Calculated properties

* TiRe (space group Cmmm), (010) face, 18.2 Å thick: PET-OMAD-S (machine-learned potential) surface formation energy 2.61 J m-2
* CaAl2PbSi (space group P3m1), (11-20) surface, 6.5 Å film: PBE surface formation energy 0.59 J m-2
* ordered W$_{0.5}$Mo$_{0.5}$Ge$_{0.5}$Si$_{1.5}$ (space group Amm2), (010) face, 6.9 Å thick: PBE surface formation energy 2.04 J m-2
* ordered NbW$_{0.5}$Mo$_{1.5}$ (space group Cmm2), (010) face, 6.8 Å thick: PBE (remark: doubtful: it includes the strain energy of another functional's geometry) surface formation energy 2.68 J m-2
* FePtNi (space group P3m1), (11$\bar{2}$0) face, 5.3 Å thick: PBE surface formation energy 1.95 J m-2
* TiMoC (space group P3m1), (11-20) surface, 4.5 Å film: PBE surface formation energy 2.91 J m-2
* Cu3Au-type Ni$_{3}$Pt, (111) face, 4.2 Å thick: MEAM (force field) surface formation energy 1.61 J m-2
* NbZrN2 (space group P-6m2), (11-20) surface, 4.6 Å film: PET-MAD-S 1.6 (machine-learned potential) surface formation energy 2.70 J m-2
* ZrO2 (space group Pnma), (010) surface, 6.8 Å film: rigid-ion Morse (force field) surface formation energy 2.49 J m-2 [experiment: ZrO2 (phase not stated): mean surface energy = 0.6 J/m²]
* CoCuAl (space group F-43m), (110) surface, 3.9 Å film: PBE surface formation energy 1.17 J m-2
* lithium iron arsenide (LiFeAs) (space group P4/nmm), (100) face, 5.6 Å thick: PBEsol (remark: doubtful) surface formation energy 1.58 J m-2
* RhPt (space group P4/mmm), (110) face, 11.6 Å thick: PET-OMAD-S (machine-learned potential) surface formation energy 2.39 J m-2
* VW$_{3}$ (space group Cmmm), (010) face, 8.9 Å thick: PET-MAD-S 1.6 (machine-learned potential) surface formation energy 3.44 J m-2
* RuRh2CoAl4 (space group P4mm), (110) surface, 10.4 Å film: PET-OMat-S (machine-learned potential) surface formation energy 1.97 J m-2
* rock-salt zirconium mononitride, (110) face, 11.4 Å thick: LDA (VWN) (remark: doubtful: it includes the strain energy of another functional's geometry) surface formation energy 3.03 J m-2
* anti-Ruddlesden-Popper Ca$_{4}$P$_{2}$O, (100) face, 8.9 Å thick: PBE+D4 (remark: doubtful: it includes the strain energy of another functional's geometry) surface formation energy 0.86 J m-2
* MnP-type nickel monosilicide, (100) face, 10.2 Å thick: PBEsol surface formation energy 2.42 J m-2
* Ni$_{3}$AgZn$_{4}$ (space group Cmmm), (010) face, 12.0 Å thick: MACE-MPA-0 (machine-learned potential) surface formation energy 1.57 J m-2
* CuZn (space group R-3m), (11-20) surface, 3.9 Å film: PBE (remark: doubtful: it includes the strain energy of another functional's geometry) surface formation energy 1.20 J m-2
* HfNbN$_{2}$ (space group C2/m), (010) face, 7.7 Å thick: PBE surface formation energy 2.39 J m-2
* FeB-type YNi (space group Pnma), (001) face, 10.8 Å thick: MACE-MPA-0 (machine-learned potential) surface formation energy 1.21 J m-2
* ZrTaN$_{2}$ (space group C2/m), (010) face, 4.6 Å thick: PET-MAD-S 1.6 (machine-learned potential) surface formation energy 2.63 J m-2
* distrontium cuprate (Sr$_{2}$CuO$_{3}$) (space group Immm), (010) face, 4.0 Å thick: PBE surface formation energy 0.88 J m-2
* InGaSb2 (space group P3m1), (11-20) surface, 4.5 Å film: SCAN (remark: doubtful: it includes the strain energy of another functional's geometry) surface formation energy 0.37 J m-2
* AgLiS (space group Cmcm), (100) surface, 6.8 Å film: LDA surface formation energy 0.45 J m-2
* rutile ZnF2 (space group P42/mnm), (001) surface, 4.8 Å film: PBE surface formation energy 0.67 J m-2
* Pb$_{7}$S$_{6}$Se (space group C2/m), (100) face, 8.6 Å thick: LDA (remark: doubtful: it includes the strain energy of another functional's geometry) surface formation energy 0.54 J m-2
* ordered Sr$_{0.5}$Ca$_{0.5}$H$_{2}$ (space group Pmc2$_{1}$), (010) face, 6.9 Å thick: BLYP+D3(BJ) surface formation energy 1.01 J m-2
* ordered NbW$_{0.5}$Mo$_{0.5}$ (space group Cmmm), (010) face, 4.5 Å thick: PBEsol surface formation energy 2.83 J m-2
* RbBSe3 (space group P21/c), (001) surface, 11.9 Å film: PBEsol surface formation energy 0.34 J m-2
* ordered Ge$_{0.5}$SiSn$_{0.5}$C (space group P3m1), (11$\bar{2}$0) face, 5.2 Å thick: SevenNet-0 (machine-learned potential) surface formation energy 0.57 J m-2
* PtPdSi2 (space group Pmc21), (010) surface, 12.2 Å film: PBE surface formation energy 1.88 J m-2